Simulation summary

PBE predicts that defect chalcopyrite cadmium selenogallate has an a of 5.869 Å, a c-axis lattice parameter of 10.98 Å, a density of 4.986 g/cm3, a mean nearest-neighbour (NN) spacing of 2.489 Å and a mean Ga–neighbor distance (4 nearest neighbors) of 2.456 Å. Experimentally, it has a = 5.743, c = 10.73 Å (defect chalcopyrite, 298 K) and a density of 5.32 g/cm³ (defect chalcopyrite).
PET-MAD-S 1.6+D3(BJ) (machine-learned potential) predicts that a neutral nitrogen vacancy defect (site 2 of 6) in Al1 In2 N3 [P3m1] (48-atom cell, chemical potentials of the pure elements) has an energy of formation of 3.26 eV.
PBE gives an Al1 Ni1 Ru1 Ti1(110) slab [P4mm] (4.3-Å-thick slab) a surface energy of 1.87 J/m².
LDA gives a β-potassium bismuth disulfide(11-20) slab (8.2-Å-thick slab) an ionisation energy of 4.64 eV.
PBEsol predicts that a rock-salt lead monosulfide(110) slab (8.3-Å-thick slab) has a surface energy of 0.36 J/m².
GLLB-SC gives 1T-hafnium(IV) sulfide [P-3m1] a mh* (harmonic average over directions) of 0.859 m₀.
HSEsol predicts that O4 Si1 Sn1 [Cmmm] has a calculated band gap Eg of 3.96 eV.
r2SCAN gives C1 N1 Zr2 [P4/mmm] a density of states within about 0.4 eV of the Fermi energy of 0.229 states/eV per atom.
PBEsol gives the (11-20) surface of RbKCl2 [R-3m] (9.0 Å film) a surface energy of 0.25 J/m².
HSE03 gives S3 Se1 V1 W1 [P3m1] a largest single-site spin moment (m_max) of 0.999 Bohr magnetons.
PBEsol gives C2 Ca1 Mg1 N4 [C2/m] a formation enthalpy of -0.81 eV atom⁻¹.
LDA gives a neutral aluminum vacancy defect (next to 3 As and 1 P) in Al2 As1 P1 [R3m] (simulation box of 52 atoms) (remark: doubtful) a net μ_spin per cell of 0.270 Bohr magnetons and a largest single-site spin moment (m_max) of 0.054 Bohr magnetons.
r2SCAN predicts that the (010) surface of TiNb2N3 [Cmcm] (15.3 Å film) has a density of states within about 0.2 eV of the Fermi energy of 0.405 states/eV per atom.
PBE gives an O4 Ti1 W1(100) slab [I-4m2] (7.9-Å-thick slab) a workfunction of 3.92 eV.
HSE06@PBE predicts that an Al1 In1 Sb2(11-20) slab [R3m] (9.0-Å-thick slab) has a calculated minimum direct energy gap of 1.561 eV.
PBE predicts that neutral gallium on the phosphorus site in As1 Ga2 P1 [P-4m2] (simulation box of 32 atoms) has a mean outward relaxation of the nearest neighbours around the defect of 0.082 Å and a max. displacement of host atoms of 0.088 Å.